| crystal | space group | system | theory | remark | ¹⁷⁷Hf isotropic hyperfine parameter a_iso [MHz] | ¹⁷⁷Hf dipolar HFC A_dip (A∥ = A_iso + 2A_dip) [MHz] |
|---|---|---|---|---|---|---|
| monoclinic HfO2 | - | (V_{O}–W_{Hf}) defect complex, charge +1, spin 1/2, on the O site with 4 Hf at a mean 2.20 Å, about C1 symmetry, nucleus: Hf with 7 O at 2.04 to 2.23 Å, 3.38 Å from the atom with the most spin | HSE | hardly checked against measurements for such a metal; the isotropic part lacks core polarization | 23.4 | 0.64 |
| cubic Y2O3 | - | (Hf_{Y}–Hf_{Y}) defect complex, charge -1, spin 1/2, on the Y site with 6 O at a mean 2.28 Å and the Y site with 6 O at a mean 2.28 Å, about C1 symmetry, nucleus: Hf with 5 O at 2.07 to 2.26 Å, part of the defect, 3.88 Å from the atom with the most spin | r2SCAN on HSE06 geometries | hardly checked against measurements for such a metal; the isotropic part lacks core polarization | 0.17 | 0.38 |
| α-Al2O3 | R-3c, rhombohedral | (La_{Al}–Hf_{Al}) defect complex, charge +2, spin 1/2, about C1 symmetry, nucleus: Hf with 6 O at 1.99 to 2.08 Å, part of the defect, 5.39 Å from the atom with the most spin | r2SCAN on HSE06 geometries | the isotropic part lacks core polarization | -0.58 | 0.03 |
| ordered Hf0.5Zr0.5O2 | Pc, monoclinic | (Si_{Hf}–Sc_{Hf}) defect complex, polar orthorhombic phase, Hf and Zr in alternate (001) planes, charge 0, spin 1/2, about C1 symmetry, nucleus: Hf with 7 O at 2.10 to 2.23 Å, 3.63 Å from the atom with the most spin | r2SCAN on HSE06 geometries | a lower, rearranged state exists; the isotropic part lacks core polarization | -9.08 | 0.23 |
| wurtzite AlN | P63mc | Hf on Al's site next to S on N's site, charge +1, spin 1/2, about Cs symmetry, nucleus: Hf with 4 N at 2.03 to 2.40 Å and 1 S at 2.41 Å, part of the defect and with the most spin | HSE | hardly checked against measurements for such a metal; the orbital term is left out, and may be large; the isotropic part lacks core polarization | -46.4 | -11.7 |
| alpha-quartz GeO2 | P3121, trigonal | (P_{Ge}–Hf_{Ge}) defect complex, charge 0, spin 1/2, about C1 symmetry, nucleus: Hf with 5 O at 1.92 to 2.23 Å, part of the defect, 4.63 Å from the atom with the most spin | r2SCAN on HSE06 geometries | this charge is never the stable one; the isotropic part lacks core polarization | 7.64 | 0.59 |
| zircon-type HfSiO4 | - | (N_{O}–Al_{Si}) defect complex, charge +3, spin 1/2, about C1 symmetry, nucleus: Hf with 8 O at 2.07 to 2.64 Å, 3.44 Å from the atom with the most spin | PBEsol on HSE06 geometries | the isotropic part lacks core polarization | 8.65 | 1.76 |
| low quartz (SiO2) | - | (Na_{i}–Hf_{Si}) defect complex, charge 0, spin 1/2, about C1 symmetry, nucleus: Hf with 4 O at 1.95 to 2.03 Å, part of the defect and with the most spin | PBEsol on HSE06 geometries | hardly checked against measurements for such a metal; this charge is never the stable one; the orbital term is left out, and may be large; the isotropic part lacks core polarization | 635 | 5.11 |